Simulation summary

Compound	Space group	Functional	Remark	Result
tetragonal Mg3ZrIr4	P4/mmm	r²SCAN	-	volume per atom 15.5 A^3/atom
orthorhombic La2GaSb	Cmcm	r2SCAN+rVV10	-	stiffness coefficient c44 18.3 GPa; stiffness coefficient c55 62.6 GPa; stiffness coefficient c66 19.9 GPa
Mg6RhAu5	Cmmm	r²SCAN	-	ΔHf -0.59 eV per atom
Cs2Ni2US4	C2/m	HSE06	-	calculated Eg^dir 0.87 eV
hexagonal Ta2PdAl3	P6_3/mmc	r²SCAN	-	K0 181 GPa
monoclinic RbZn2P3O10	C2/c	r²SCAN	-	P–O nearest-neighbor distance 1.50 Å; Zn–O nearest-neighbor distance 1.92 Å; Rb–O nearest-neighbor distance 2.94 Å
monoclinic BaRhIn	C2/m	r²SCAN	-	stiffness coefficient c11 48.9 GPa; stiffness coefficient c12 31.2 GPa; stiffness coefficient c13 20.3 GPa; stiffness coefficient c22 67.3 GPa; stiffness coefficient c23 27.7 GPa; stiffness coefficient c33 58.5 GPa
orthorhombic Ti6Nb5Pd	Immm	r²SCAN	-	main component Vzz of the EFG tensor at Pd -0.42 ×10²¹ V/m²; asymmetry parameter of the electric field gradient at Pd 0.50; absolute value of the nuclear quadrupole coupling constant of palladium 6.65 MHz; highest Pd NQR frequency 1.91 MHz
triclinic C16H32N8O4PtS4	P-1	r2SCAN+rVV10 shifted to the HSE06 gap	-	zero-frequency electronic refractive index 1.81; ε∞ 3.28; RI at 589 nm 1.86; static electronic birefringence 0.189; double refraction for 589 nm light 0.214; constringence 23
B2 CuBe	-	r²SCAN	-	density of states at the Fermi level 0.23 per eV per atom
tetragonal Ag9In2Ga	P4/mmm	r²SCAN	-	ε2 at 3 eV excluding the intraband (Drude) term 6.1; ε2 at 5 eV excluding the intraband (Drude) term 3.5
rhombohedral LaHI2	R3m	r2SCAN+rVV10	-	me* 2.00 mₑ
La3Au4In4	Immm	r²SCAN	metallic, and in good metals electrons carry most of the heat	bulk-to-shear modulus ratio 2.86; longitudinal wave velocity 3.42 km s⁻¹; speed of sound (transverse waves) 1.67 km s⁻¹; vm 1.87 km s⁻¹; characteristic Debye temperature Θ 192 K; glass limit of κ_lat 0.44 W/m-K
hexagonal Rh2ZrSb	P6_3/mmc	r²SCAN	-	ΔHf -0.82 eV per atom
CsCrP2S7	C2	r2SCAN shifted to the HSE06 gap	-	direct optical absorption onset E_onset at 1 μm⁻¹ 3.16 eV; calculated offset of the absorption onset above the band gap 0.06 eV; direct optical absorption onset E_onset at 10 μm⁻¹ 3.78 eV; 589 nm absorption coefficient due to k-conserving transitions 0.00 per μm; η_max of an ideal 0.5 μm thick solar cell (direct transitions only) 2.9 %
monoclinic CuMg(SO4)2	P2_1/c	r2SCAN+U	-	Néel transition temperature 12 K; T_ord (mean field) 25 K; TCW -26 K; magnon band width 13 meV; maximum magnon propagation speed 8.3 km s⁻¹; minimum magnon velocity v_min 0.53 km s⁻¹
orthorhombic KYP2O7	Cmcm	r²SCAN	-	average Bader charge of K 0.91 e; average Bader charge of Y 2.38 e; average Bader charge of P 3.87 e; average Bader charge of O -1.58 e
orthorhombic Ag2MgFeF7	Imma	r2SCAN+U	-	stiffness coefficient c11 142 GPa; stiffness coefficient c12 68.3 GPa; stiffness coefficient c13 54.4 GPa; stiffness coefficient c22 118 GPa; stiffness coefficient c23 60.7 GPa; stiffness coefficient c33 98.7 GPa
Cs2HPO4·2H2O	P21/c	HSE06	-	calculated electronic band gap 6.53 eV
cubic RbBi2	Fd-3m	r2SCAN+rVV10	-	occupation n_4p per Rb atom 6.0; occupied Rb 4p band center relative to the Fermi level -12.32 eV; occupation n_6s per Bi atom 1.9; occupied Bi 6s band center relative to the Fermi level -10.66 eV; occupation n_6p per Bi atom 3.4; occupied Bi 6p band center relative to the Fermi level -2.32 eV
Y2ZnAl	Fm-3m	r²SCAN	-	Y 4d partial density of states at the Fermi level per eV per Y atom 0.91; Zn 3d partial density of states at the Fermi level per eV per Zn atom 0.013; Al 3p partial density of states at the Fermi level per eV per Al atom 0.085
monoclinic La2MgNbO6	P2_1/c	r²SCAN	-	μ0M 0.091 T
triclinic MgCoSn2V3(PO4)6	P1	r2SCAN+U	-	DOS effective mass md* of the conduction band 12 mₑ; NC (300 K) 1e+21 cm^-3; ΔE to next CB (same spin) 0.11 eV; energy separation to the opposite-spin conduction band minimum 1.00 eV; valence-band hole effective mass 37 mₑ; mdh* 11 mₑ
orthorhombic WFeP	Pnma	r²SCAN	-	total DOS at the Fermi energy calculated with SOC 0.46 per eV per atom; cohesive energy including spin-orbit coupling 5.46 eV per atom